DFT results

formula & system & method & remark & result \\
\hline
interstitial H near SiO$_2$ on the (0001)/(000-1) faces of 4H-SiC, model 3 & 3.1 Å into the amorphous SiO2 from interface 1, the Si face, (0001), of 4H-SiC against SiO2, bonded to 1 O at charge +1, bonded to 1 Si at charge -1 & DFT (r2SCAN) & one site in one model; its rebonding leaves an atom further out short of a bond; the defect moves or rebonds away from this site; its depth differs with its charge; the same calculation in HSE06 missed its lab check & effective correlation energy U (charge 0) -0.29 eV \\
Al vacancy near the interface of pseudomorphic Al$_{0.25}$Ga$_{0.75}$N on GaN(0001) & 6.1 Å into the Al0.25Ga0.75N from interface 2, the N face, (000-1), of GaN against Al0.25Ga0.75N, at a site bonded to 4 N & HISS & one site in one model; the defect moves or rebonds away from this site; the same calculation in HSE06 missed its lab check & effective correlation energy U (charge +3) 1.11 eV \\